Relaxed structures from a DFT study of randomly placed Ru atoms on Ir sites in Ir (Fm-3m); 25.0 per 100 lattice sites

They can include metastable forms, forms that only their symmetry keeps from distorting, and reference structures, such as a clean host or a free molecule. Many lattices were held, and may come from another functional. Learned potentials proposed many of the starting structures, and made any amorphous part.

A periodic cell (156 Ir and 52 Ru atoms), relaxed in PBEsol with the lattice free:
208
Lattice="3.8169 -9.5309 9.5381 3.8098 -7.6231 -11.4409 13.3506 5.7194 0.0041" pbc="T T T"
Ir 5.729 -7.61 -9.533
Ru 7.627 -5.713 -9.545
Ir 11.443 -5.742 -9.53
Ir 9.51 -3.82 -9.534
Ir 13.34 -3.812 -9.525
Ir 17.164 -3.818 -9.537
Ir 15.244 -1.893 -9.528
Ir 5.715 -9.528 -7.623
Ir 9.547 -9.518 -7.611
Ir 3.811 -7.622 -7.628
Ir 7.629 -7.605 -7.606
Ru 11.449 -7.627 -7.618
Ir 5.741 -5.716 -7.617
Ir 9.535 -5.723 -7.614
Ir 13.325 -5.736 -7.621
Ir 17.159 -5.74 -7.622
Ir 7.616 -3.806 -7.624
Ir 11.438 -3.826 -7.599
Ir 15.257 -3.817 -7.623
Ir 13.345 -1.897 -7.625
Ir 15.248 0.009 -7.629
Ir 5.705 -11.453 -5.708
Ir 9.535 -11.416 -5.704
Ir 7.637 -9.524 -5.693
Ru 11.437 -9.519 -5.725
Ir 5.743 -7.608 -5.697
Ir 9.542 -7.617 -5.702
Ir 13.318 -7.612 -5.712
Ru 17.171 -7.636 -5.717
Ir 3.82 -5.711 -5.694
Ru 7.618 -5.718 -5.697
Ru 11.453 -5.726 -5.7
Ir 15.26 -5.727 -5.711
Ir 5.729 -3.814 -5.707
Ir 9.53 -3.831 -5.707
Ir 13.328 -3.83 -5.689
Ir 17.162 -3.809 -5.704
Ru 7.616 -1.903 -5.724
Ir 11.436 -1.917 -5.71
Ir 15.261 -1.903 -5.708
Ir 13.35 0.004 -5.715
Ir 9.534 -13.339 -3.807
Ir 7.635 -11.42 -3.792
Ir 11.421 -11.418 -3.795
Ir 15.248 -11.42 -3.8
Ir 5.731 -9.51 -3.781
Ru 9.527 -9.524 -3.795
Ir 13.341 -9.52 -3.81
Ir 17.166 -9.502 -3.8
Ir 3.825 -7.627 -3.783
Ru 7.618 -7.61 -3.791
Ir 11.441 -7.614 -3.814
Ir 15.268 -7.625 -3.797
Ru 19.053 -7.623 -3.809
Ru 5.736 -5.723 -3.793
Ir 9.532 -5.717 -3.805
Ru 13.328 -5.707 -3.804
Ir 17.17 -5.731 -3.797
Ru 3.83 -3.82 -3.805
Ir 7.614 -3.837 -3.815
Ru 11.448 -3.828 -3.792
Ir 15.252 -3.817 -3.789
Ir 5.727 -1.931 -3.809
Ir 9.543 -1.912 -3.797
Ir 13.338 -1.92 -3.789
Ir 7.632 -0.011 -3.807
Ir 11.433 -0.007 -3.789
Ir 15.271 0.001 -3.79
Ir 13.342 1.911 -3.813
Ir 9.545 -15.23 -1.898
Ir 7.632 -13.316 -1.9
Ru 11.426 -13.343 -1.892
Ir 15.254 -13.339 -1.9
Ir 5.73 -11.429 -1.907
Ru 9.526 -11.415 -1.891
Ir 13.341 -11.431 -1.902
Ir 17.155 -11.417 -1.889
Ru 7.636 -9.515 -1.891
Ir 11.414 -9.534 -1.897
Ru 15.282 -9.513 -1.893
Ir 19.052 -9.506 -1.904
Ru 5.75 -7.612 -1.913
Ir 9.511 -7.63 -1.906
Ir 13.343 -7.601 -1.897
Ru 17.159 -7.632 -1.898
Ir 3.826 -5.713 -1.904
Ru 7.602 -5.744 -1.906
Ru 11.455 -5.689 -1.897
Ir 15.259 -5.708 -1.89
Ir 1.926 -3.823 -1.901
Ru 5.717 -3.821 -1.907
Ir 9.557 -3.823 -1.907
Ir 13.335 -3.82 -1.889
Ru 17.154 -3.798 -1.888
Ir 3.829 -1.939 -1.898
Ir 7.617 -1.904 -1.887
Ru 11.441 -1.915 -1.897
Ru 15.271 -1.919 -1.884
Ir 5.722 -0.016 -1.895
Ru 9.543 -0.002 -1.897
Ir 13.35 -0.017 -1.896
Ru 11.433 1.896 -1.905
Ir 13.35 3.81 -1.915
Ir 7.625 -15.235 0.002
Ir 9.539 -13.319 0.007
Ru 7.644 -11.412 -0.007
Ir 11.416 -11.429 -0.004
Ir 15.267 -11.413 -0.006
Ir 5.739 -9.525 -0.005
Ru 9.506 -9.549 -0.008
Ir 13.357 -9.522 0.003
Ru 17.154 -9.516 -0.015
Ir 3.797 -7.633 -0.024
Ru 7.632 -7.637 -0.027
Ir 11.448 -7.602 -0.003
Ir 15.265 -7.614 0.002
Ir 19.063 -7.607 0.005
Ir 5.73 -5.72 -0.025
Ir 9.549 -5.716 -0.001
Ru 13.333 -5.681 0.014
Ir 17.159 -5.704 0.006
Ru 3.818 -3.817 -0.01
Ir 7.615 -3.811 -0.017
Ru 11.463 -3.83 0.001
Ru 15.257 -3.816 0.011
Ir 1.918 -1.924 -0.001
Ru 5.723 -1.913 -0.005
Ir 9.534 -1.892 -0.008
Ir 13.353 -1.918 0.008
Ir 3.823 0.001 0.01
Ru 7.642 -0.012 0.005
Ir 11.433 -0.009 -0.005
Ru 15.257 -0.01 0.005
Ir 5.718 1.902 0.013
Ir 9.538 1.878 -0.004
Ir 13.349 1.877 0.004
Ir 11.445 3.803 -0.008
Ir 7.628 -13.31 1.911
Ru 5.716 -11.432 1.904
Ru 9.533 -11.422 1.899
Ir 13.342 -11.441 1.924
Ir 7.638 -9.539 1.888
Ir 11.425 -9.545 1.919
Ir 15.261 -9.524 1.904
Ir 5.73 -7.628 1.915
Ir 9.533 -7.625 1.893
Ir 13.353 -7.588 1.9
Ir 17.164 -7.606 1.908
Ir 3.811 -5.719 1.895
Ir 7.625 -5.736 1.902
Ru 11.462 -5.699 1.889
Ru 15.253 -5.689 1.909
Ir 1.909 -3.836 1.899
Ir 5.714 -3.805 1.888
Ir 9.551 -3.822 1.901
Ru 13.351 -3.829 1.884
Ir 17.158 -3.822 1.918
Ir 3.825 -1.916 1.889
Ir 7.628 -1.883 1.905
Ir 11.455 -1.905 1.91
Ir 15.242 -1.905 1.908
Ir 5.726 -0.001 1.911
Ru 9.515 -0.001 1.908
Ru 13.362 -0.021 1.906
Ir 11.444 1.881 1.909
Ir 5.723 -13.32 3.806
Ir 7.63 -11.443 3.81
Ir 5.706 -9.52 3.823
Ir 9.532 -9.54 3.8
Ir 13.338 -9.542 3.828
Ru 3.817 -7.643 3.832
Ru 7.619 -7.617 3.821
Ir 11.444 -7.617 3.802
Ir 15.267 -7.595 3.808
Ir 5.724 -5.752 3.818
Ir 9.529 -5.724 3.808
Ir 13.351 -5.701 3.781
Ru 17.167 -5.706 3.811
Ir 3.815 -3.815 3.815
Ir 7.63 -3.8 3.833
Ir 11.467 -3.806 3.795
Ir 15.27 -3.812 3.801
Ir 9.528 -1.892 3.811
Ru 13.351 -1.891 3.813
Ir 11.455 -0.011 3.814
Ir 15.242 -0.02 3.818
Ir 5.712 -11.431 5.711
Ir 7.62 -9.521 5.701
Ru 5.711 -7.633 5.705
Ir 9.529 -7.623 5.713
Ir 13.357 -7.638 5.741
Ir 3.813 -5.738 5.715
Ir 7.617 -5.731 5.72
Ir 11.448 -5.718 5.714
Ir 15.273 -5.716 5.724
Ir 9.528 -3.802 5.727
Ir 13.356 -3.806 5.709
Ru 17.177 -3.804 5.705
Ir 11.46 -1.897 5.72
Ir 15.267 -1.9 5.711
Ir 5.721 -9.522 7.611
Ir 3.817 -7.622 7.611
Ir 7.623 -7.62 7.633
Ir 11.454 -7.64 7.646
Ir 9.526 -5.717 7.641
Ir 13.359 -5.729 7.628
Ir 15.269 -3.808 7.619
Ir 17.165 -3.812 9.536

A periodic cell (156 Ir and 52 Ru atoms), relaxed in PBEsol with the lattice free:
208
Lattice="3.814 -7.6295 -11.4458 -11.4395 3.8114 -7.6275 7.6307 11.445 -3.8149" pbc="T T T"
Ru -1.881 3.802 -20.955
Ir -0.012 5.703 -20.981
Ru -5.702 -1.919 -19.075
Ir -3.81 -0.033 -19.082
Ru -1.87 1.917 -19.086
Ir -3.785 3.81 -19.083
Ru -0.016 3.807 -19.068
Ru -1.886 5.702 -19.081
Ir 1.911 5.709 -19.053
Ir 5.719 5.73 -19.057
Ir 0 7.6 -19.066
Ir -5.698 -3.809 -17.19
Ir -7.623 -1.913 -17.182
Ru -3.811 -1.927 -17.198
Ir -5.701 -0.023 -17.178
Ir -1.898 -0.009 -17.187
Ir 1.879 -0.007 -17.174
Ir -3.798 1.914 -17.154
Ir -0.006 1.919 -17.188
Ir 3.824 1.925 -17.171
Ir -1.896 3.81 -17.18
Ru 1.903 3.83 -17.178
Ru 5.727 3.83 -17.183
Ir -3.791 5.719 -17.181
Ru 0.005 5.696 -17.184
Ru 3.824 5.717 -17.177
Ir -1.905 7.616 -17.168
Ir 1.917 7.613 -17.18
Ir -0.011 9.531 -17.157
Ir -1.905 11.444 -17.148
Ru -3.803 -3.814 -15.255
Ru -0.008 -3.805 -15.251
Ir -5.694 -1.926 -15.273
Ir -1.897 -1.936 -15.265
Ir 1.883 -1.915 -15.254
Ir -7.633 -0.004 -15.267
Ir -3.802 0.007 -15.262
Ir 0.001 -0.014 -15.254
Ir -5.697 1.908 -15.252
Ru -1.916 1.906 -15.251
Ir 1.903 1.919 -15.257
Ir 5.721 1.915 -15.275
Ir 0.008 3.813 -15.269
Ir 3.803 3.824 -15.279
Ir 7.633 3.813 -15.275
Ir -1.901 5.715 -15.267
Ir 1.911 5.706 -15.276
Ir 5.718 5.72 -15.291
Ir -3.8 7.636 -15.26
Ir 0 7.635 -15.253
Ir 3.823 7.617 -15.276
Ir 1.906 9.524 -15.25
Ir 3.813 -0.001 -15.249
Ru -3.802 3.789 -15.249
Ir -5.725 5.716 -15.24
Ru -1.893 9.537 -15.241
Ir -0.012 -5.73 -13.37
Ru -1.915 -3.818 -13.383
Ir 1.891 -3.812 -13.363
Ir -3.796 -1.927 -13.367
Ru 0.002 -1.921 -13.363
Ir 3.82 -1.915 -13.359
Ir -1.907 0.008 -13.362
Ru 1.9 -0.007 -13.361
Ir 5.727 -0.018 -13.355
Ru -3.79 1.909 -13.361
Ir 0 1.902 -13.351
Ir 3.8 1.908 -13.357
Ir -5.708 3.812 -13.351
Ir -1.922 3.794 -13.365
Ru 1.904 3.815 -13.356
Ir 5.728 7.624 -13.351
Ir -1.892 11.443 -13.357
Ir -5.71 0.002 -13.348
Ir -7.63 1.905 -13.348
Ir 7.64 1.911 -13.344
Ir 5.729 3.825 -13.335
Ir 9.548 3.801 -13.344
Ir -3.809 5.719 -13.349
Ir 0.006 5.72 -13.344
Ir 3.819 5.714 -13.342
Ir 7.64 5.711 -13.345
Ir -5.713 7.625 -13.343
Ir -1.898 7.646 -13.341
Ir 1.886 7.636 -13.333
Ir -3.806 9.547 -13.347
Ru 0 9.539 -13.338
Ir 1.921 -5.73 -11.454
Ir -0.003 -3.802 -11.458
Ir -1.901 -1.908 -11.457
Ir 1.894 -1.913 -11.458
Ir 5.721 -1.921 -11.457
Ir -0.007 0 -11.456
Ir 3.8 -0.004 -11.457
Ru -1.907 1.896 -11.457
Ir 1.908 1.903 -11.46
Ir -3.804 3.79 -11.456
Ir 0.011 3.803 -11.451
Ir 9.527 5.712 -11.453
Ir 7.631 7.62 -11.457
Ir 3.826 -3.825 -11.444
Ir -7.638 -0.009 -11.435
Ir -3.794 0.011 -11.441
Ru -9.555 1.91 -11.431
Ir -5.716 1.91 -11.444
Ir 5.735 1.919 -11.447
Ir -7.637 3.823 -11.438
Ir 3.819 3.827 -11.445
Ru 7.621 3.822 -11.446
Ir -5.715 5.733 -11.442
Ir -1.902 5.736 -11.438
Ir 1.913 5.738 -11.436
Ru 5.718 5.718 -11.445
Ru -3.811 7.64 -11.428
Ru 0.013 7.648 -11.434
Ir 3.815 7.613 -11.425
Ir -5.702 9.54 -11.429
Ir -1.888 9.529 -11.433
Ir 1.876 9.534 -11.429
Ir -3.824 11.443 -11.439
Ru 0.015 11.432 -11.447
Ir -1.898 13.356 -11.447
Ru 0.001 9.532 -9.553
Ru 1.906 -3.823 -9.532
Ir -3.808 -1.9 -9.531
Ir -0.004 -1.905 -9.543
Ir 3.808 -1.916 -9.544
Ir -5.737 0.006 -9.52
Ru -1.916 0.015 -9.538
Ir 1.907 0.006 -9.527
Ir 5.737 0.01 -9.521
Ir -7.633 1.91 -9.514
Ir -3.804 1.9 -9.537
Ir -0.009 1.899 -9.538
Ir 3.81 1.911 -9.529
Ir -9.539 3.816 -9.522
Ir -5.737 3.828 -9.51
Ir -1.914 3.806 -9.542
Ir 1.922 3.825 -9.526
Ir 5.73 3.829 -9.55
Ru -7.637 5.718 -9.515
Ir -3.821 5.743 -9.525
Ir 0.017 5.733 -9.545
Ru 3.822 5.743 -9.536
Ir 7.622 5.719 -9.548
Ir -5.707 7.627 -9.511
Ir -1.907 7.643 -9.546
Ru 1.909 7.635 -9.537
Ir 5.706 7.62 -9.52
Ir -7.617 9.532 -9.531
Ru -3.826 9.533 -9.52
Ir 3.817 9.529 -9.507
Ir -1.908 11.432 -9.537
Ir 1.898 11.439 -9.542
Ir 0.014 13.357 -9.548
Ir -1.913 -1.912 -7.629
Ir 1.909 -1.91 -7.643
Ir -3.816 0.01 -7.636
Ir 0.002 0.001 -7.632
Ir 3.812 0.016 -7.621
Ru -5.737 1.906 -7.616
Ir -1.903 1.898 -7.633
Ru 1.919 1.912 -7.624
Ru -7.621 3.838 -7.625
Ir -3.83 3.829 -7.619
Ir 0.011 3.804 -7.629
Ir 3.802 3.817 -7.626
Ru -5.733 5.72 -7.621
Ir -1.926 5.742 -7.622
Ir 1.926 5.742 -7.642
Ir 5.713 5.743 -7.63
Ru -3.83 7.645 -7.628
Ir 0.011 7.634 -7.641
Ru 3.829 7.629 -7.631
Ir 7.628 7.655 -7.613
Ir -1.915 9.544 -7.641
Ir 1.92 9.537 -7.635
Ru 5.72 9.557 -7.602
Ir -0.003 11.448 -7.614
Ru 3.829 11.432 -7.612
Ir 0 -1.901 -5.69
Ir -1.901 -0.007 -5.693
Ir 1.914 0.006 -5.708
Ir -3.817 1.903 -5.713
Ir 0.009 1.898 -5.718
Ru 3.803 1.909 -5.719
Ir -5.731 3.832 -5.734
Ir -1.925 3.823 -5.72
Ir 1.916 3.798 -5.713
Ru -3.827 5.721 -5.719
Ir 0.006 5.724 -5.711
Ir 3.817 5.74 -5.724
Ir 1.923 7.624 -5.731
Ru 5.733 7.644 -5.732
Ir 3.845 9.544 -5.737
Ru 7.612 9.558 -5.74
Ru 5.745 11.414 -5.744
Ru -0.003 -0.03 -3.795
Ir -1.923 1.885 -3.796
Ir 1.913 1.906 -3.798
Ir 0.017 3.82 -3.808
Ir 3.803 3.807 -3.802
Ru 1.912 5.719 -3.809
Ir 3.824 7.617 -3.815
Ir 5.743 9.54 -3.832
Ir 0.004 1.887 -1.897
Ru 1.925 3.796 -1.911
Ru 0.003 -0.001 -0.023

A periodic cell (156 Ir and 52 Ru atoms), relaxed in PBEsol with the lattice free:
208
Lattice="0.0031 11.4354 -7.6235 0.001 -7.6236 -11.4351 -15.2697 -0.0022 0.0028" pbc="T T T"
Ru 0.003 1.883 -17.163
Ir -13.369 3.797 -17.152
Ir -1.908 3.821 -17.161
Ir -11.444 1.892 -17.147
Ir -7.626 1.891 -17.142
Ir -3.825 1.903 -17.145
Ir -9.538 3.829 -17.15
Ru -5.707 3.835 -17.142
Ir -15.261 0.013 -15.269
Ru -7.63 -0.024 -15.255
Ir -3.83 0.002 -15.251
Ir -1.902 1.894 -15.262
Ir -7.613 3.823 -15.252
Ru -9.54 5.726 -15.254
Ru -5.701 5.724 -15.25
Ir -1.937 5.724 -15.253
Ir -13.346 -1.895 -15.243
Ru -9.507 -1.894 -15.24
Ir -5.755 -1.913 -15.232
Ir -11.439 -0.01 -15.243
Ir -13.353 1.906 -15.238
Ir -9.534 1.877 -15.241
Ir -5.731 1.903 -15.248
Ir -15.261 3.796 -15.242
Ir -11.444 3.809 -15.232
Ir -3.842 3.84 -15.25
Ir -13.346 5.723 -15.228
Ru -7.624 -1.908 -13.351
Ru -5.721 3.826 -13.352
Ir -11.452 5.716 -13.351
Ir -7.624 5.715 -13.361
Ru -3.831 5.718 -13.365
Ir -13.354 -3.8 -13.336
Ir -9.529 -3.794 -13.34
Ru -5.723 -3.802 -13.346
Ru -1.928 -3.83 -13.339
Ru -11.432 -1.896 -13.337
Ir -3.843 -1.925 -13.345
Ir -0.008 -1.913 -13.338
Ir -13.323 0.01 -13.313
Ir -9.533 -0.022 -13.338
Ru -5.76 -0.018 -13.325
Ir -1.907 -0.005 -13.336
Ir -15.245 1.915 -13.334
Ru -11.457 1.908 -13.312
Ir -7.621 1.886 -13.344
Ir -3.836 1.903 -13.341
Ru -13.333 3.792 -13.326
Ir -9.555 3.802 -13.332
Ir -1.914 3.824 -13.345
Ir -15.248 5.712 -13.334
Ru -13.351 7.614 -13.342
Ru -5.745 -1.9 -11.455
Ir -5.748 1.893 -11.451
Ir -3.823 3.819 -11.452
Ir -5.717 5.703 -11.451
Ir -7.631 -7.61 -11.436
Ir -3.83 -7.597 -11.435
Ir -13.363 -5.719 -11.435
Ru -9.537 -5.715 -11.427
Ir -5.71 -5.714 -11.436
Ru -1.926 -5.711 -11.446
Ir -11.433 -3.813 -11.426
Ir -7.62 -3.81 -11.434
Ir -3.826 -3.827 -11.437
Ir -0.02 -3.816 -11.437
Ir -13.34 -1.893 -11.429
Ir -9.535 -1.9 -11.448
Ir -1.912 -1.922 -11.44
Ir -15.256 -0.009 -11.429
Ru -11.447 0.02 -11.439
Ru -7.621 -0.02 -11.443
Ir -3.84 -0.014 -11.447
Ru -13.319 1.908 -11.446
Ir -9.561 1.904 -11.416
Ir -1.902 1.91 -11.437
Ir -15.244 3.805 -11.442
Ru -11.456 3.781 -11.431
Ir -7.637 3.804 -11.432
Ir -13.346 5.695 -11.445
Ir -9.545 5.702 -11.434
Ir -1.914 5.723 -11.445
Ir -15.255 7.626 -11.427
Ir -11.447 7.627 -11.446
Ir -7.638 7.641 -11.442
Ir -3.822 7.62 -11.448
Ir -11.418 -5.706 -9.518
Ir -7.632 -5.714 -9.521
Ru -3.847 -5.709 -9.524
Ir -0.008 -5.718 -9.534
Ir -13.351 -3.808 -9.521
Ru -9.542 -3.823 -9.523
Ru -5.719 -3.815 -9.51
Ir -1.927 -3.82 -9.532
Ir -11.439 -1.918 -9.522
Ir -7.618 -1.916 -9.533
Ir -3.844 -1.926 -9.527
Ru 0 -1.912 -9.532
Ir -13.348 0.004 -9.547
Ir -9.546 0.02 -9.538
Ir -5.742 -0.016 -9.541
Ir -1.894 -0.009 -9.532
Ir -15.252 1.905 -9.534
Ru -11.435 1.914 -9.543
Ru -7.65 1.903 -9.535
Ir -3.828 1.897 -9.53
Ir -13.334 3.796 -9.534
Ru -9.55 3.778 -9.525
Ir -5.739 3.802 -9.531
Ir -1.902 3.812 -9.524
Ir -15.251 5.724 -9.507
Ir -11.45 5.703 -9.53
Ir -7.647 5.704 -9.522
Ir -3.813 5.722 -9.525
Ir -13.373 7.625 -9.514
Ir -9.539 7.626 -9.539
Ir -5.724 7.625 -9.531
Ir -1.888 7.632 -9.524
Ir -11.431 9.534 -9.536
Ru 0.003 9.521 -9.519
Ir -7.636 9.553 -9.538
Ir -3.824 9.551 -9.53
Ir -15.266 -3.815 -7.625
Ru -11.435 -3.822 -7.627
Ir -7.624 -3.814 -7.63
Ru -3.846 -3.827 -7.642
Ir -13.36 -1.93 -7.625
Ir -9.538 -1.909 -7.615
Ru -5.723 -1.919 -7.628
Ir -1.911 -1.913 -7.629
Ir -15.265 -0.007 -7.631
Ir -11.428 0.008 -7.62
Ir -7.636 0.001 -7.612
Ir -3.841 -0.017 -7.616
Ir -13.339 1.903 -7.632
Ru -9.535 1.902 -7.643
Ir -5.743 1.895 -7.618
Ir -1.913 1.9 -7.619
Ir -15.254 3.821 -7.618
Ir -11.433 3.801 -7.639
Ir -7.654 3.795 -7.63
Ir -3.822 3.809 -7.623
Ru -13.368 5.743 -7.611
Ir -9.535 5.713 -7.609
Ir -5.734 5.729 -7.601
Ir -1.897 5.738 -7.61
Ru -15.258 7.631 -7.598
Ir -11.457 7.617 -7.605
Ir -7.636 7.618 -7.596
Ir -3.81 7.63 -7.6
Ir -13.383 9.507 -7.612
Ir -9.533 9.532 -7.624
Ir -5.723 9.532 -7.606
Ir -1.888 9.52 -7.613
Ir -0.01 11.429 -7.624
Ir -9.541 -3.803 -5.729
Ir -5.718 -3.814 -5.741
Ir -1.924 -3.816 -5.725
Ir -15.262 -1.916 -5.717
Ir -11.431 -1.917 -5.718
Ru -7.636 -1.893 -5.718
Ir -3.847 -1.902 -5.729
Ir -13.354 -0.003 -5.723
Ru -9.525 -0.009 -5.715
Ru -5.731 -0.013 -5.722
Ir -1.926 -0.003 -5.711
Ir -11.431 1.897 -5.721
Ir -7.645 1.898 -5.715
Ir -3.828 1.896 -5.694
Ir 0 1.913 -5.715
Ir -13.353 3.822 -5.722
Ir -9.527 3.822 -5.708
Ir -5.738 3.812 -5.7
Ir -1.918 3.81 -5.705
Ir -15.264 5.74 -5.725
Ir -11.44 5.731 -5.717
Ru -7.639 5.732 -5.684
Ir -3.824 5.725 -5.706
Ru -13.37 7.619 -5.733
Ru -9.527 7.602 -5.688
Ru -5.746 7.609 -5.703
Ru -1.885 7.635 -5.724
Ir -13.362 -1.912 -3.814
Ru -9.533 -1.887 -3.819
Ir -5.73 -1.874 -3.819
Ir -1.913 -1.9 -3.802
Ir -11.425 -0.007 -3.808
Ir -7.64 -0.012 -3.821
Ru -3.834 0.005 -3.799
Ir -0.003 -0.008 -3.805
Ir -13.363 1.905 -3.805
Ir -9.523 1.901 -3.808
Ir -5.709 1.907 -3.795
Ir -1.947 1.916 -3.79
Ir -11.435 3.828 -3.8
Ru -7.638 3.835 -3.798
Ru -3.826 3.803 -3.783
Ir -0.01 3.818 -3.799
Ir -1.924 5.716 -3.81
Ir -13.367 -0.006 -1.896
Ru -9.544 -0.002 -1.912
Ru -5.715 0.012 -1.911
Ir -1.92 0.01 -1.904
Ir -11.425 1.902 -1.894
Ir -7.626 1.907 -1.9
Ru -3.827 1.917 -1.909
Ir -0.028 1.914 -1.905
Ir -11.428 0.005 -0.007
